First-principles data

## V2Mo3 (R-3m)
PBEsol+DMFT results
largest lasting magnetic moment of any d shell in the paramagnetic regime: 0.131 μB
largest unscreened (instantaneous) d-shell local moment: 1.834 μB
quasi-particle mass in units of the bare band mass: 1.174

## MgSc$_2$Rh (No. 123)
PBEsol+DMFT results
largest lasting magnetic moment of any d shell in the paramagnetic regime: 0.065 μB
largest unscreened (instantaneous) d-shell local moment: 1.194 μB
quasi-particle mass in units of the bare band mass: 1.036

## Nb$_4$O$_5$ (No. 137), +1.2% biaxial strain parallel to (100)
PBEsol+DMFT results
largest lasting magnetic moment of any d shell in the paramagnetic regime: 0.093 μB
largest unscreened (instantaneous) d-shell local moment: 1.581 μB
quasi-particle mass in units of the bare band mass: 1.136

## RhNiSi$_3$Ge (No. 10)
PBEsol+DMFT results
largest lasting magnetic moment of any d shell in the paramagnetic regime: 0.038 μB
largest unscreened (instantaneous) d-shell local moment: 1.129 μB
quasi-particle mass in units of the bare band mass: 1.040

## C10H14N4NiO10 (P-1)
PBEsol+DMFT results
largest lasting magnetic moment of any d shell in the paramagnetic regime: 1.862 μB
largest unscreened (instantaneous) d-shell local moment: 1.903 μB

## MnRu$_3$Ga$_4$ (No. 123)
PBEsol+DMFT results
largest lasting magnetic moment of any d shell in the paramagnetic regime: 2.813 μB
largest unscreened (instantaneous) d-shell local moment: 3.135 μB

## RbNaMnH6 (F-43m), on the lattice of KNaMnH6
PBEsol+DMFT results
largest lasting magnetic moment of any d shell in the paramagnetic regime: 3.252 μB
largest unscreened (instantaneous) d-shell local moment: 3.411 μB

## VSn$_3$Se$_8$ (No. 164), -1.5% biaxial strain parallel to (0001)
PBEsol+DMFT results
largest lasting magnetic moment of any d shell in the paramagnetic regime: 1.312 μB
largest unscreened (instantaneous) d-shell local moment: 2.107 μB
quasi-particle mass in units of the bare band mass: 2.103

## Ta5Ti3 (Im-3m), on the lattice of Ta5W3
PBEsol+DMFT results
largest lasting magnetic moment of any d shell in the paramagnetic regime: 0.263 μB
largest unscreened (instantaneous) d-shell local moment: 1.631 μB
quasi-particle mass in units of the bare band mass: 1.110

## FeSi (No. 221)
PBEsol+DMFT results
largest lasting magnetic moment of any d shell in the paramagnetic regime: 0.092 μB
largest unscreened (instantaneous) d-shell local moment: 1.552 μB
quasi-particle mass in units of the bare band mass: 1.291

## TiSn$_3$S$_6$Se$_2$ (No. 166)
PBEsol+DMFT results
largest lasting magnetic moment of any d shell in the paramagnetic regime: 0.039 μB
largest unscreened (instantaneous) d-shell local moment: 1.395 μB

## MnFe3PdPt5 (Pmm2)
PBEsol+DMFT results
remark: not the ground state
largest lasting magnetic moment of any d shell in the paramagnetic regime: 3.788 μB
largest unscreened (instantaneous) d-shell local moment: 3.918 μB

## NiPdZn10 (Imm2), +1.5% uniaxial strain along [010]
PBEsol+DMFT results
largest lasting magnetic moment of any d shell in the paramagnetic regime: 0.030 μB
largest unscreened (instantaneous) d-shell local moment: 0.871 μB
quasi-particle mass in units of the bare band mass: 1.052

## Sc2MnNi3 (Cmmm)
PBEsol+DMFT results
largest lasting magnetic moment of any d shell in the paramagnetic regime: 3.427 μB
largest unscreened (instantaneous) d-shell local moment: 3.595 μB

## Mn2FePb3 (Cmmm), on the lattice of Mn2FeSn3
PBEsol+DMFT results
largest lasting magnetic moment of any d shell in the paramagnetic regime: 2.518 μB
largest unscreened (instantaneous) d-shell local moment: 2.928 μB

## L21 FeCo$_2$Ge, -3% biaxial strain parallel to (110)
PBEsol+DMFT results
largest lasting magnetic moment of any d shell in the paramagnetic regime: 2.510 μB
largest unscreened (instantaneous) d-shell local moment: 2.714 μB